r²SCAN on r²SCAN+rVV10 geometries predicts that a Ta atom (bonded to 5 N, and to 2 Ir of the surface) of intact adsorbed Ta(NMe2)5 on clean (111) surface of iridium (surface coverage 0.98 nm⁻²) (remark: partly dissociated, with a bond stretched by over 18%) has a Bader charge of Ta (ground state) of 2.36 e, a Bader charge of Ta (with the core hole, counting its charge) of 1.91 e and an adsorbate's gain of Bader electrons with the core hole (which overstates the charge transfer) of 1.09.
CCSD(T)//ωB97X-D3(BJ) gives the gas-phase dissociative electron attachment e⁻ + GeH2(OMe)2 → GeH(OMe)2⁻ + H (remark: not checked against measurements) a thermochemical threshold energy at 0 K of 1.45 eV.